DFT-r2SCAN run on Cu2MgSSe3Si in Cm finished: valence-band separation Ev1 − Ev2 = 0.00 eV
DFT-r2SCAN run on BaLi2O7P2 in C2/c finished: valence-band separation Ev1 − Ev2 = 0.00 eV
DFT-r2SCAN run on AuScOSe in P2221 finished: valence-band separation Ev1 − Ev2 = 0.00 eV
DFT-r2SCAN run on BBr2KO3Zn2 in R32 finished: valence-band separation Ev1 − Ev2 = 0.20 eV
r²SCAN+rVV10 run on F2OSi in P21 finished: valence-band separation Ev1 − Ev2 = 0.00 eV
r²SCAN+rVV10 run on MoO3 in Pc finished: valence-band separation Ev1 − Ev2 = 0.03 eV
r²SCAN+rVV10 run on C10H9BrO2 in P-1 finished: valence-band separation Ev1 − Ev2 = 0.02 eV
r²SCAN+rVV10 run on OSr3Te2 in C2/c finished: valence-band separation Ev1 − Ev2 = 0.00 eV
r²SCAN+rVV10 run on PbFCl-type barium hydride bromide finished: valence-band separation Ev1 − Ev2 = 0.70 eV
DFT-r2SCAN run on LaCuO3 in Pbcm finished: valence-band separation Ev1 − Ev2 = 0.00 eV
r²SCAN+rVV10 run on F5H8InN2 in C2/c finished: valence-band separation Ev1 − Ev2 = 0.00 eV
r²SCAN+rVV10 run on C8H12Cl3N5Os in C2/c finished: valence-band separation Ev1 − Ev2 = 0.00 eV
r²SCAN+rVV10 run on RbLiBeBr4 in P21/m finished: valence-band separation Ev1 − Ev2 = 0.57 eV
r²SCAN+rVV10 run on Br4ClInK4 in I4/m finished: valence-band separation Ev1 − Ev2 = 1.78 eV
DFT-r2SCAN run on Ba2ZnB2S6 in C2/m finished: valence-band separation Ev1 − Ev2 = 0.00 eV
DFT-r2SCAN run on Cs3F6K2Rb in C2/m finished: valence-band separation Ev1 − Ev2 = 0.00 eV
r²SCAN+rVV10 run on BaSrCa2Te4 in P2/m finished: valence-band separation Ev1 − Ev2 = 0.01 eV
DFT-r2SCAN run on Na3LiZn2H8 in P-3m1 finished: valence-band separation Ev1 − Ev2 = 0.00 eV
r²SCAN+rVV10 run on C11H16N3O8P in P-1 finished: valence-band separation Ev1 − Ev2 = 0.00 eV
r²SCAN+rVV10 run on Br6InScSn in P312 finished: valence-band separation Ev1 − Ev2 = 0.96 eV
DFT-r2SCAN run on Au3Sb4Y3 in I-43d finished: valence-band separation Ev1 − Ev2 = 0.00 eV
DFT-r2SCAN run on B3CaHO6 in Pna21 finished: valence-band separation Ev1 − Ev2 = 0.00 eV
r²SCAN+rVV10 run on Rb3NaAu2P2 in Pm finished: valence-band separation Ev1 − Ev2 = 0.54 eV
DFT-r2SCAN run on lithium pyrosilicate in P-421m finished: valence-band separation Ev1 − Ev2 = 0.00 eV
r²SCAN+rVV10 run on K2Cd3Te4 in Pnma finished: valence-band separation Ev1 − Ev2 = 0.00 eV
DFT-r2SCAN run on AgCoS2 in P63/mmc finished: valence-band separation Ev1 − Ev2 = 0.00 eV
r²SCAN+rVV10 run on KLaSiTe4 in P21 finished: valence-band separation Ev1 − Ev2 = 0.10 eV
r²SCAN+rVV10 run on Br6GeK4 in P4/mnc finished: valence-band separation Ev1 − Ev2 = 0.00 eV
r²SCAN+rVV10 run on C2H5KN3O3PS2 in P-1 finished: valence-band separation Ev1 − Ev2 = 0.05 eV
DFT-r2SCAN run on GaIn3O6 in R-3 finished: valence-band separation Ev1 − Ev2 = 0.00 eV
r²SCAN+rVV10 run on Cs4O4Zr in P21/c finished: valence-band separation Ev1 − Ev2 = 0.00 eV
r²SCAN+rVV10 run on C13H13N3O3 in P-1 finished: valence-band separation Ev1 − Ev2 = 0.28 eV